Simulation summary

Tc2RhO6 in P42/mnm, neutral oxygen monovacancy; r2SCAN; net magnetic moment of the vacancy supercell relative to the pristine supercell 0.10 μB
RuSn2Te2 in P21; r2SCAN+rVV10; theoretical density 7.51 g cm⁻³; signed distance to the hull of all other phases (positive above) 91 meV atom⁻¹; E_coh 3.94 eV/atom
WMnAcNaO6 in Pc; r2SCAN; compression modulus 132 GPa
AuYO2 in R-3m; evGW0 from r2SCAN; smallest direct gap from eigenvalue self-consistent GW0 4.40 eV
Cd2ZnTe2Se in Cmc21; r2SCAN+rVV10; magnetic moment 0.00 Bohr magnetons per atom
Au3Ta6N2 in C2/m; r2SCAN; shear modulus μ 64 GPa; modulus of elasticity in tension 174 GPa
ZnCo4Ta3 in Im-3m; r2SCAN; largest local moment 1.37 μB; spontaneous magnetization 0.52 T; abs((N_↑ − N_↓)/(N_↑ + N_↓)) at EF 81 %; ferromagnetic stabilization energy relative to the lowest competing magnetic order 85.1 meV per magnetic atom
ThSiC2 in P21/c, ISPIN = 1; r2SCAN; theoretical density 7.14 g cm⁻³; E_coh 6.60 eV/atom